First-principles data

Compound	Space group	Method	Result	experiment
4H-ZnS	-	DFT-PBEsol	lowest optical phonon at the zone centre (negative if imaginary) 55.41 cm⁻¹; mean electronic relative permittivity 6.062; long-wavelength refractive index (mean over directions) 2.462; birefringence (extraordinary less ordinary index) 0.013	ZnS (phase not stated): electronic permittivity 5.2 (optical dielectric constant); ZnS (wurtzite, P63mc): size of the birefringence 0.004 (single crystal, at 1400 nm); ZnS (β, F-43m): refractive index 2.4
Zr5TaAu2	P-4m2	PET-OMat-S (machine-learned potential)	elastic constant C44 41.37 GPa; Poisson's ratio (Hill average) 0.299; longitudinal speed of sound in a polycrystal 4.381 km/s; transverse speed of sound in a polycrystal 2.344 km/s; elastic Debye temperature 284.5 K	-
NbSeS4	C2/c	rSCAN	density of states within about 0.4 eV of the Fermi level 0.315 states/eV per atom	-
La-Au-Ga compound LaAuGa₂	R-3m, #166	MS-PBEl	density of states within about 0.2 eV of the Fermi level 0.460 states/eV per atom; mean Fermi velocity 5.772 10⁵ m/s	-